Relaxed structures from a DFT study of these cases:
- C on O's site with added H near the interface of amorphous HfO2 on amorphous In3GaZn2O8
- C on O's site near the interface of amorphous HfO2 on amorphous In3GaZn2O8

They can include metastable forms and reference structures, such as a clean host or a free molecule. Learned potentials proposed many of the starting structures, and made any amorphous part.

A periodic cell (CGa10HHf40In30O159Zn20, net moment 1 μB), relaxed in r2SCAN:
261
Lattice="11 0 0 0 11 0 0 0 26.6804" pbc="T T T"
O 4.348 5.704 0.321
In 1.725 9.237 0.278
O 5.075 10.971 0.496
Ga 0.834 4.061 0.743
O 3.47 8.227 0.715
In 9.62 1.812 0.939
O 10.505 5.368 0.899
Zn 5.049 1.845 1.054
O 0.415 7.747 1.121
O 6.981 5.277 1.42
Zn 6.904 7.372 1.424
O 7.43 9.616 1.472
O 8.856 7.311 1.566
In 9.624 9.356 1.8
O 0.564 2.593 1.902
In 4.84 9.474 1.944
O 0.708 10.168 1.92
In 1.844 0.927 2.043
O 1.932 5.011 2.002
In 3.652 6.465 2.098
Zn 7.229 0.379 2.255
In 8.871 5.239 2.308
O 3.551 2.138 2.381
Ga 0.731 6.428 2.412
O 9.25 0.377 2.458
O 6.392 2.228 2.484
Zn 5.916 4.084 2.457
O 9.122 3.172 2.726
O 5.377 7.578 2.751
O 3.128 10.38 2.953
Zn 3.003 3.752 3.308
O 2.124 7.293 3.307
O 4.572 4.978 3.463
O 5.782 10.667 3.505
O 10.512 5.852 3.667
Zn 4.279 0.863 3.774
In 1.565 9.203 3.756
Zn 7.75 2.376 3.903
O 10.281 9.037 3.894
In 10.958 3.386 3.956
O 0.713 1.266 4.225
O 7.875 5.578 4.191
In 9.985 0.09 4.501
In 5.756 6.528 4.633
In 9.252 7.325 4.69
O 1.839 3.813 4.844
O 8.014 0.614 4.863
O 7.278 8.011 4.901
In 6.621 9.868 5.26
O 3.542 1.393 5.424
O 7.021 3.023 5.602
O 9.764 3.622 5.639
O 3.868 6.86 5.739
Ga 8.048 4.597 5.79
O 1.875 9.147 5.823
In 1.558 1.384 6.2
In 2.606 5.226 6.183
O 6.261 5.39 6.295
O 4.743 9.678 6.348
O 10.713 0.109 6.514
O 9.879 8.006 6.554
Ga 3.394 8.403 6.601
Ga 4.246 0.41 6.814
In 7.608 1.351 6.827
Zn 5.445 3.51 6.785
Zn 0.306 9.236 6.944
O 7.456 10.29 7.136
O 8.771 5.394 7.338
O 5.573 1.511 7.433
O 0.981 5.576 7.385
O 3.752 4.099 7.458
In 10.514 4.047 7.649
O 2.719 0.39 7.807
Ga 9.115 7.111 7.919
O 9.016 2.248 8.007
O 0.79 2.32 7.972
Zn 6.462 5.943 8.088
O 2.974 8.071 8.429
In 10.332 0.613 8.568
O 6.321 3.994 8.702
O 7.484 7.513 8.734
Zn 1.383 6.637 8.938
O 0.574 9.81 8.851
In 6.949 9.639 8.999
O 10.388 7.088 9.271
Zn 5.334 1.247 9.416
In 2.666 9.989 9.42
Zn 1.983 2.112 9.479
In 4.328 4.38 9.475
In 7.957 3.063 9.617
O 9.089 9.867 9.592
O 4.861 10.322 9.611
O 10.012 4.364 9.701
O 5.311 6.326 9.739
O 7.204 0.923 9.758
O 3.923 2.403 9.942
O 2.658 5.558 10.147
Ga 10.616 8.791 10.172
In 3.673 7.35 10.548
O 10.134 1.241 10.579
O 1.337 7.87 10.714
O 2.185 0.496 10.755
Ga 9.85 5.886 10.773
In 6.933 7.009 10.956
O 6.65 9.111 11.108
In 8.466 0.116 11.193
O 1.423 2.946 11.25
O 8.978 7.491 11.352
C 8.21 3.616 11.636
O 8.122 5.104 11.593
O 3.494 9.096 11.618
Ga 5.115 10.067 11.613
Zn 0.606 0.417 11.813
In 10.347 3.091 11.824
In 3.502 1.883 11.985
In 1.988 4.789 12.046
O 10.751 9.608 11.957
O 3.969 4.007 12.163
O 10.929 5.373 12.198
O 5.394 0.846 12.265
H 7.479 3.244 12.35
O 5.316 6.754 12.464
In 1.407 8.317 12.772
In 9.135 8.646 13.104
O 8.086 10.545 13.114
O 10.736 1.435 13.211
Ga 4.902 5.113 13.246
Zn 7.949 5.394 13.534
O 2.254 6.438 13.46
O 2.604 0.948 13.617
O 5.24 9.776 13.664
O 6.423 4.285 13.844
O 1.186 3.858 13.966
O 7.719 7.362 14.034
O 10.716 7.589 13.96
Zn 5.835 7.935 13.978
Hf 6.33 0.399 14.249
Hf 0.169 5.648 14.416
Zn 3.405 10.326 14.37
O 9.398 4.587 14.462
Hf 1.16 1.994 14.711
O 2.27 8.757 14.688
Zn 9.764 0.648 14.769
O 4.307 5.322 15.012
O 5.249 1.983 15.088
O 8.026 0.485 15.423
Hf 3.127 6.971 15.406
O 0.465 10.889 15.398
O 4.912 7.968 15.689
O 10.439 2.36 15.751
Hf 5.847 3.958 15.796
Zn 8.429 6.843 15.774
O 1.567 5.823 15.999
O 5.768 10.756 16.14
O 2.461 2.394 16.225
O 10.096 6.023 16.302
O 3.099 10.749 16.308
O 7.52 2.881 16.403
Hf 9.335 3.891 16.44
O 6.958 5.538 16.405
Hf 1.372 9.742 16.704
Hf 4.316 1.261 16.822
O 7.656 8.066 17.036
Hf 5.789 8.971 17.216
O 4.635 3.467 17.344
O 2.506 7.861 17.327
Hf 7.798 1.003 17.356
O 10.797 8.336 17.43
O 0.145 4.123 17.631
Hf 0.667 6.471 17.745
O 9.479 10.742 17.68
Hf 2.032 3.357 17.911
O 8.651 4.7 18.207
O 5.928 1.317 18.275
O 9.233 2.122 18.3
Hf 7.082 6.037 18.386
O 5.321 7.412 18.447
Hf 9.041 8.877 18.379
O 4.487 9.922 18.548
O 7.214 10.089 18.531
O 1.291 10.695 18.493
O 3.362 1.906 18.669
O 2.201 5.19 18.783
O 0.907 2.165 19.14
Hf 10.493 0.605 19.254
Hf 5.226 3.012 19.441
O 5.994 4.822 19.366
Hf 3.607 8.167 19.392
Hf 10.057 3.711 19.46
O 10.684 5.886 19.539
O 8.357 7.227 19.494
O 1.48 7.725 19.752
O 10.006 9.534 20.032
Hf 2.505 0.689 20.088
Hf 5.906 10.726 20.056
O 6.824 2.418 20.485
O 4.515 1.062 20.721
O 9.827 1.966 20.735
O 8.69 4.527 20.724
Hf 1.533 5.785 20.684
O 3.632 6.612 20.691
O 2.723 9.717 20.741
O 5.101 9.06 20.924
O 0.648 0.201 21.021
O 4.287 3.702 21.137
O 0.477 4.013 21.073
Hf 9.299 6.36 21.165
Hf 0.71 9.092 21.213
O 7.335 10.675 21.407
O 2.303 1.942 21.716
O 0.107 6.99 21.906
Hf 7.495 3.461 21.981
Hf 0.325 2.15 22.105
O 8.023 7.619 22.094
Hf 4.414 5.495 22.227
O 6.425 5.185 22.388
O 2.274 5.638 22.561
Hf 3.916 9.128 22.6
Hf 4.149 2.152 22.654
Hf 8.212 9.531 22.676
O 1.97 8.566 22.828
O 10.228 9.399 22.804
O 4.184 0.032 23.107
O 8.877 5.375 23.083
O 6.192 2.35 23.239
O 8.897 2.612 23.278
O 4.825 7.36 23.281
O 4.042 4.048 23.62
O 0.608 0.667 23.735
O 0.446 3.247 23.828
Hf 7.267 6.578 23.808
Hf 1.354 6.87 23.847
O 7.285 8.64 24.271
O 8.623 10.92 24.257
Hf 9.728 4.196 24.549
O 3.219 1.837 24.561
Hf 7.517 1.695 24.681
Hf 10.511 10.238 24.704
O 3.763 9.183 24.849
O 6.133 0.172 24.906
O 10.938 5.897 24.908
O 5.763 5.773 24.994
O 2.807 6.292 25.06
O 0.592 8.492 25.244
Hf 4.125 0.107 25.256
Hf 1.182 1.874 25.287
O 8.052 3.492 25.5
O 8.409 6.241 25.492
Hf 3.864 4.283 25.592
Hf 4.493 7.359 25.588
Hf 7.279 9.877 26.08
O 10.847 0.545 26.214
O 10.601 3.101 26.19
O 9.291 9.131 26.211
O 5.305 3.103 26.313
O 2.171 3.498 26.284
Zn 6.756 4.662 26.301
Hf 10.032 7.098 26.354
O 2.387 0.29 26.5
O 7.918 0.94 26.638
O 6.043 8.267 26.555

A periodic cell (CGa10HHf40In30O159Zn20, net moment 1 μB), relaxed in r2SCAN:
261
Lattice="11 0 0 0 11 0 0 0 26.6804" pbc="T T T"
O 4.352 5.726 0.322
In 1.723 9.246 0.264
O 5.079 10.986 0.481
Ga 0.833 4.08 0.734
O 3.471 8.246 0.707
In 9.618 1.832 0.937
O 10.495 5.38 0.884
Zn 5.065 1.854 1.058
O 0.412 7.764 1.11
O 6.995 5.297 1.416
Zn 6.904 7.387 1.421
O 7.414 9.647 1.473
O 8.853 7.333 1.562
In 9.613 9.376 1.783
O 0.578 2.608 1.896
In 4.846 9.495 1.935
O 0.695 10.194 1.891
In 1.857 0.945 1.995
O 1.939 5.048 1.965
In 3.655 6.494 2.101
Zn 7.229 0.399 2.294
In 8.879 5.254 2.317
O 9.247 0.393 2.444
O 3.563 2.147 2.386
Zn 5.915 4.104 2.434
Ga 0.735 6.448 2.401
O 6.419 2.258 2.466
O 9.141 3.189 2.729
O 5.379 7.602 2.743
O 3.117 10.398 2.917
Zn 3.016 3.781 3.271
O 2.117 7.326 3.295
O 4.589 5.002 3.452
O 5.753 10.697 3.505
O 10.511 5.889 3.648
In 1.537 9.236 3.712
Zn 4.227 0.86 3.802
Zn 7.746 2.446 3.908
O 10.267 9.059 3.875
In 10.982 3.382 3.965
O 0.69 1.269 4.242
O 7.888 5.588 4.216
In 9.953 0.101 4.485
In 5.766 6.549 4.632
In 9.246 7.348 4.659
O 7.984 0.648 4.828
O 1.849 3.915 4.773
O 7.283 8.051 4.843
In 6.597 9.884 5.247
O 3.487 1.339 5.465
O 7.028 3.077 5.62
O 9.793 3.675 5.638
O 3.846 6.901 5.667
Ga 8.073 4.634 5.841
O 1.85 9.282 5.773
In 1.522 1.172 6.219
In 2.604 5.264 6.162
O 6.307 5.49 6.337
O 4.74 9.686 6.345
O 10.652 0.029 6.504
Ga 3.35 8.442 6.531
O 9.889 7.913 6.553
In 7.594 1.359 6.793
Zn 5.46 3.571 6.804
Ga 4.242 0.4 6.864
Zn 0.3 9.165 6.962
O 7.459 10.301 7.117
O 5.571 1.532 7.411
O 1.025 5.554 7.442
O 3.763 4.167 7.452
O 8.79 5.279 7.471
In 10.608 4.004 7.635
O 2.736 0.331 7.9
O 9.062 2.224 7.931
Ga 9.128 7.032 7.932
O 0.805 2.235 7.952
Zn 6.374 6.017 8.159
O 2.863 8.073 8.283
In 10.309 0.557 8.562
O 6.277 4.042 8.677
O 7.51 7.53 8.753
O 0.52 9.774 8.86
Zn 1.501 6.703 8.956
In 6.944 9.64 8.976
Zn 2.127 1.933 9.345
O 10.416 7.021 9.265
Zn 5.361 1.272 9.398
In 7.997 3.116 9.455
In 4.294 4.44 9.48
In 2.648 9.799 9.507
O 9.056 9.913 9.605
O 4.919 10.337 9.606
O 7.232 1.036 9.737
O 10.113 4.264 9.77
O 3.966 2.431 9.919
O 5.301 6.391 9.858
O 2.655 5.603 10.245
Ga 10.539 8.765 10.22
O 10.113 1.268 10.555
O 2.214 0.441 10.736
O 1.313 7.979 10.714
Ga 9.872 5.907 10.759
In 7.011 7.117 10.998
In 3.764 7.144 11.135
In 8.415 0.17 11.19
O 1.573 2.928 11.221
O 6.725 9.202 11.161
O 8.073 5.319 11.271
O 9.145 7.628 11.34
C 7.786 3.903 11.391
In 10.489 3.094 11.564
H 6.71 3.769 11.571
O 3.541 9.123 11.602
Ga 5.138 10.123 11.588
Zn 0.649 0.458 11.832
In 3.506 1.902 11.949
O 10.762 9.705 12.033
In 2.024 4.751 12.135
O 4.045 4.034 12.182
O 10.865 5.24 12.215
O 5.406 0.895 12.267
O 5.437 6.744 12.561
In 1.378 8.376 12.767
O 10.708 1.598 13.137
In 9.18 8.735 13.15
O 8.135 10.72 13.147
O 2.585 6.581 13.193
Zn 8.194 3.824 13.28
Ga 5.028 5.071 13.304
O 2.541 0.969 13.57
O 5.207 9.832 13.662
O 10.767 7.516 13.891
O 1.215 3.93 14.016
O 6.433 4.108 13.955
Zn 5.888 8.031 14.021
O 7.746 7.708 14.137
Hf 6.308 0.435 14.273
Zn 3.37 10.363 14.33
Hf 0.023 5.609 14.44
O 9.254 4.583 14.56
Zn 9.714 0.681 14.656
Hf 1.129 2.021 14.711
O 2.245 8.771 14.667
O 4.32 5.315 15.022
O 5.19 1.954 15.161
O 0.419 10.9 15.328
O 8.008 0.544 15.444
Hf 3.15 7.007 15.353
Zn 8.297 6.714 15.641
O 10.402 2.37 15.709
O 4.905 7.978 15.698
Hf 5.785 3.945 15.889
O 1.516 5.927 15.875
O 2.416 2.352 16.238
O 5.777 10.731 16.16
O 10.035 5.993 16.304
O 3.071 10.723 16.273
O 7.474 2.887 16.474
Hf 9.31 3.862 16.533
O 6.895 5.524 16.451
Hf 1.328 9.748 16.666
Hf 4.294 1.183 16.868
O 7.652 7.979 17.081
Hf 5.819 8.949 17.226
O 2.5 7.865 17.295
Hf 7.795 0.994 17.375
O 4.517 3.467 17.398
O 10.799 8.327 17.396
O 0.179 4.128 17.616
Hf 0.673 6.462 17.704
O 9.479 10.738 17.678
Hf 2.083 3.344 17.923
O 5.927 1.311 18.299
O 9.269 2.144 18.265
O 8.655 4.712 18.259
Hf 7.087 6.06 18.404
Hf 9.044 8.857 18.358
O 5.31 7.418 18.464
O 4.485 9.94 18.525
O 7.222 10.076 18.529
O 1.284 10.699 18.462
O 3.359 1.853 18.683
O 2.206 5.219 18.745
O 0.925 2.172 19.149
Hf 10.507 0.603 19.239
O 5.983 4.817 19.346
Hf 3.592 8.18 19.371
Hf 5.223 3.01 19.463
Hf 10.097 3.718 19.479
O 10.697 5.889 19.529
O 8.37 7.238 19.522
O 1.478 7.737 19.734
O 10.018 9.53 20.01
Hf 2.504 0.684 20.111
Hf 5.906 10.728 20.054
O 6.835 2.443 20.491
O 4.525 1.069 20.736
O 9.84 1.97 20.72
O 8.728 4.522 20.749
Hf 1.544 5.802 20.664
O 3.626 6.627 20.681
O 2.72 9.716 20.732
O 5.096 9.071 20.915
O 0.644 0.199 21.016
O 4.269 3.712 21.136
O 0.506 4.018 21.07
Hf 9.307 6.368 21.171
Hf 0.702 9.091 21.205
O 7.343 10.686 21.393
O 2.303 1.938 21.729
O 0.114 7 21.896
Hf 7.498 3.485 21.99
Hf 0.324 2.152 22.107
O 8.03 7.628 22.101
Hf 4.407 5.512 22.225
O 6.42 5.206 22.374
O 2.273 5.653 22.552
Hf 3.914 9.135 22.596
Hf 4.153 2.164 22.661
Hf 8.209 9.543 22.672
O 1.969 8.576 22.824
O 10.226 9.407 22.796
O 4.183 0.038 23.104
O 8.865 5.385 23.09
O 6.193 2.368 23.239
O 8.908 2.622 23.272
O 4.824 7.372 23.274
O 4.043 4.064 23.621
O 0.608 0.678 23.727
O 0.45 3.26 23.822
Hf 7.26 6.598 23.808
Hf 1.356 6.881 23.843
O 8.625 10.934 24.243
O 7.274 8.661 24.265
Hf 9.732 4.207 24.545
O 3.223 1.847 24.557
Hf 7.525 1.707 24.675
Hf 10.508 10.251 24.698
O 3.759 9.194 24.844
O 6.134 0.191 24.895
O 10.933 5.912 24.899
O 5.758 5.784 24.99
O 2.806 6.306 25.057
Hf 4.127 0.117 25.25
O 0.587 8.506 25.235
Hf 1.182 1.889 25.279
O 8.052 3.51 25.489
O 8.399 6.268 25.491
Hf 3.869 4.302 25.595
Hf 4.493 7.374 25.592
Hf 7.272 9.9 26.08
O 10.848 0.562 26.203
O 10.603 3.113 26.185
O 9.284 9.15 26.205
O 5.305 3.126 26.324
O 2.172 3.509 26.277
Zn 6.763 4.682 26.297
Hf 10.026 7.111 26.35
O 2.388 0.305 26.492
O 7.926 0.958 26.621
O 6.045 8.282 26.551

A periodic cell (CGa10HHf40In30O159Zn20, charge +3), relaxed in r2SCAN:
261
Lattice="11 0 0 0 11 0 0 0 26.6804" pbc="T T T"
O 4.356 5.744 0.345
In 1.721 9.248 0.255
O 5.07 0.009 0.518
Ga 0.84 4.076 0.74
O 3.466 8.262 0.743
In 9.636 1.825 0.93
O 10.51 5.386 0.908
Zn 5.046 1.874 1.072
O 0.411 7.776 1.139
O 6.999 5.305 1.431
Zn 6.911 7.394 1.423
O 7.415 9.643 1.484
O 8.86 7.336 1.626
In 9.619 9.384 1.774
O 0.596 2.606 1.918
O 0.705 10.207 1.901
In 1.891 0.944 1.974
O 1.95 5.057 1.965
In 4.86 9.51 1.958
In 3.646 6.519 2.115
Zn 7.212 0.428 2.218
In 8.882 5.238 2.316
O 9.242 0.398 2.44
O 3.574 2.147 2.434
Zn 5.882 4.128 2.421
Ga 0.727 6.436 2.41
O 6.419 2.288 2.461
O 9.162 3.186 2.759
O 5.382 7.614 2.76
O 3.13 10.407 2.957
Zn 3.009 3.8 3.249
O 2.099 7.305 3.352
O 4.584 5.026 3.485
O 5.778 10.723 3.531
O 10.51 5.866 3.666
In 1.538 9.233 3.682
Zn 4.235 0.864 3.85
Zn 7.727 2.448 3.887
O 10.279 9.08 3.892
In -0.001 3.365 3.964
O 7.906 5.604 4.241
O 0.721 1.252 4.26
In 9.962 0.128 4.447
In 5.777 6.584 4.626
In 9.232 7.363 4.593
O 8.013 0.687 4.839
O 1.845 3.95 4.757
O 7.289 8.08 4.879
In 6.634 9.932 5.269
O 3.554 1.302 5.557
O 7.035 3.104 5.613
O 9.777 3.58 5.661
O 3.861 6.978 5.682
Ga 8.078 4.636 5.838
O 1.835 9.419 5.774
In 2.626 5.322 6.088
In 1.581 0.95 6.188
O 6.321 5.517 6.34
O 4.801 9.688 6.437
O 10.594 0.028 6.503
O 9.911 7.796 6.518
Ga 3.336 8.524 6.523
In 7.713 1.428 6.779
Zn 5.457 3.593 6.788
Zn 0.214 9.148 6.912
Ga 4.353 0.411 6.979
O 7.51 10.364 7.137
O 5.68 1.599 7.401
O 3.779 4.256 7.42
O 1.038 5.546 7.384
In 10.719 3.944 7.536
O 8.793 5.155 7.538
O 2.799 0.245 7.942
O 0.843 2.159 7.893
Ga 9.16 6.941 7.912
Zn 6.171 6.142 8.091
O 8.931 2.205 8.229
O 2.786 8.091 8.244
In 10.34 0.611 8.563
O 6.202 4.033 8.725
O 7.544 7.468 8.685
O 0.408 9.759 8.828
Zn 1.469 6.695 8.904
In 7.02 9.52 8.948
Zn 2.266 1.868 9.206
O 10.44 7.05 9.262
Zn 5.68 1.636 9.356
In 8.096 3.802 9.409
In 4.195 4.501 9.479
In 2.495 9.743 9.526
O 8.97 10.101 9.645
O 5.433 10.737 9.619
O 10.202 4.312 9.658
O 4.027 2.47 9.844
O 5.245 6.415 9.791
O 2.597 5.703 10.254
Ga 10.472 8.82 10.25
O 10.418 1.183 10.622
O 7.332 1.983 10.633
O 2.297 0.477 10.658
Ga 9.868 6.003 10.793
O 1.28 8.162 10.773
O 8.131 5.236 10.978
In 7.008 6.974 10.99
In 3.765 7.211 11.137
O 6.664 8.996 11.081
O 1.711 2.993 11.152
In 8.614 0.336 11.272
In 10.691 3.2 11.324
O 9.175 7.723 11.32
O 3.7 9.223 11.286
H 6.688 1.993 11.385
Ga 5.283 10.195 11.481
Zn 0.846 0.363 11.886
In 3.525 1.916 11.866
O 4.066 4.052 12.105
O 10.671 9.809 12.113
In 2.071 4.79 12.176
O 10.963 5.388 12.157
O 5.418 0.987 12.267
O 5.41 6.737 12.514
In 1.198 8.308 12.838
C 9.549 2.319 12.957
O 7.867 10.61 13.002
O 2.608 6.631 13.144
Ga 5.05 5.072 13.236
In 9.04 8.781 13.152
O 2.301 0.912 13.387
O 10.231 1.381 13.425
Zn 8.02 3.281 13.56
O 5.118 9.88 13.597
O 1.097 3.809 13.931
O 6.42 4.069 13.853
O 10.606 7.504 13.927
Zn 5.817 8.082 13.955
O 7.651 7.653 14.081
Hf 6.306 0.419 14.256
Zn 3.293 10.367 14.275
Hf 10.921 5.559 14.39
O 9.217 4.484 14.509
O 2.225 8.743 14.623
Hf 1.155 1.974 14.811
O 4.309 5.283 14.948
O 5.139 1.943 15.13
Hf 3.125 6.982 15.313
O 8.003 0.44 15.436
O 0.598 10.865 15.368
Zn 9.84 0.391 15.536
Zn 8.223 6.696 15.602
O 4.87 7.98 15.659
O 10.459 2.313 15.816
Hf 5.728 3.932 15.846
O 1.457 5.892 15.777
O 2.442 2.384 16.21
O 3.105 10.719 16.223
O 5.787 10.752 16.179
O 9.963 5.952 16.265
O 7.447 2.835 16.375
O 6.856 5.485 16.433
Hf 9.27 3.844 16.532
Hf 1.437 9.655 16.763
Hf 4.305 1.175 16.876
O 7.63 7.979 17.046
O 2.471 7.82 17.223
Hf 5.792 8.933 17.199
Hf 7.708 0.974 17.379
O 4.544 3.451 17.385
O 10.792 8.296 17.385
O 0.15 4.133 17.602
O 9.493 10.733 17.581
Hf 0.627 6.405 17.655
Hf 2.05 3.342 17.939
O 8.619 4.682 18.237
O 5.898 1.306 18.321
O 9.198 2.111 18.264
Hf 9.031 8.831 18.339
Hf 7.057 6.049 18.392
O 5.309 7.411 18.451
O 4.474 9.925 18.514
O 7.229 10.082 18.52
O 1.299 10.673 18.481
O 3.334 1.857 18.677
O 2.185 5.207 18.711
O 0.883 2.157 19.115
Hf 10.481 0.594 19.246
O 5.966 4.825 19.359
Hf 5.212 3.019 19.489
Hf 10.065 3.708 19.48
O 10.686 5.894 19.502
O 8.359 7.231 19.493
Hf 3.64 8.171 19.457
O 1.519 7.751 19.746
O 10.01 9.549 19.966
Hf 2.496 0.685 20.128
Hf 5.886 10.711 20.06
O 6.822 2.449 20.5
O 4.513 1.055 20.739
O 9.824 1.964 20.709
O 8.709 4.526 20.742
Hf 1.534 5.806 20.656
O 3.635 6.569 20.675
O 2.716 9.733 20.771
O 5.064 9.037 20.912
O 0.624 0.204 21.007
O 0.492 4.012 21.044
O 4.266 3.702 21.159
Hf 9.293 6.371 21.167
Hf 0.698 9.091 21.207
O 7.312 10.665 21.398
O 2.29 1.938 21.736
O 0.106 7.002 21.872
Hf 7.489 3.485 22.004
Hf 0.307 2.151 22.113
O 8.017 7.624 22.097
Hf 4.398 5.503 22.26
O 6.413 5.203 22.396
O 2.254 5.648 22.549
Hf 3.889 9.144 22.635
Hf 4.147 2.158 22.679
Hf 8.194 9.537 22.683
O 1.949 8.577 22.837
O 10.211 9.408 22.785
O 4.199 0.039 23.125
O 8.869 5.384 23.093
O 6.191 2.364 23.255
O 8.908 2.618 23.276
O 4.793 7.378 23.288
O 4.03 4.054 23.645
O 0.601 0.675 23.724
O 0.448 3.259 23.826
Hf 7.266 6.589 23.82
Hf 1.353 6.87 23.85
O 7.272 8.647 24.279
O 8.617 10.923 24.262
Hf 9.73 4.205 24.55
O 3.214 1.832 24.569
Hf 7.524 1.704 24.687
Hf 10.508 10.246 24.692
O 6.135 0.187 24.924
O 10.932 5.908 24.913
O 3.731 9.201 24.872
O 5.755 5.795 25.002
O 2.802 6.303 25.072
O 0.579 8.497 25.246
Hf 4.131 0.121 25.274
Hf 1.183 1.889 25.276
O 8.055 3.504 25.501
O 8.404 6.262 25.514
Hf 3.862 4.317 25.617
Hf 4.489 7.38 25.607
Hf 7.281 9.888 26.083
O 10.851 0.556 26.201
O 10.609 3.118 26.2
O 9.289 9.141 26.223
O 2.181 3.493 26.297
Zn 6.768 4.687 26.303
O 5.301 3.149 26.353
Hf 10.037 7.106 26.361
O 2.389 0.311 26.519
O 7.924 0.956 26.65
O 6.036 8.294 26.569
